- LiAgNpBr6 [P-31c]: r2SCAN+rVV10 electron effective mass 18.00 m₀
- K$_2$PbTe$_3$O$_{12}$ [R$\bar{3}$m]: r²SCAN energy above hull (E$_{hull}$) 0.0 meV per atom, atomisation energy per atom 3.79 eV/atom, crystallographic density D$_x$ 5.26 g cm⁻³, SOC-corrected formation energy -1.239 eV/atom